Computed values

Compound & Space group & Theory & Result \\
\hline
BiMgNi2O6 & R3 & r2SCAN+U & average volume of bismuth atoms by Bader partitioning 12.8 Å^3; average volume of magnesium atoms by Bader partitioning 4.8 Å^3; average volume of nickel atoms by Bader partitioning 8.2 Å^3; average volume of oxygen atoms by Bader partitioning 12.2 Å^3 \\
Fr3K2AgSb2 & R-3m & r2SCAN + SOC & valence-band spin splitting 0.00 meV; valence-band spin-splitting coefficient α 0.00 eV Å; spin splitting ΔCB 0.00 meV; linear spin-splitting coefficient of the conduction band 0.00 eV Å \\
MnIBr & P21/c & HSE06 & calculated Eg^dir 3.58 eV; calculated band-gap energy (incl. SOC) 3.53 eV \\
K3VO2(SO4)2 & P21 & HSE06 & calculated band-gap energy 5.26 eV \\
Fr2KLaF6 & Fm-3m & HSE06 & calculated band-gap energy 7.79 eV \\
Sr4SiP4 & P-43n & HSE06 & calculated band-gap energy 2.00 eV \\
Sm-type Gd & - & r²SCAN & CIE L* 76; CIELAB a* (+ red, − green) -1; b* value 0.00; CIELAB chroma 1 \\
SmAuIn & P-62m & r²SCAN & CIE L* 78; CIELAB a* (+ red, − green) 4; b* value 3; CIELAB chroma 5 \\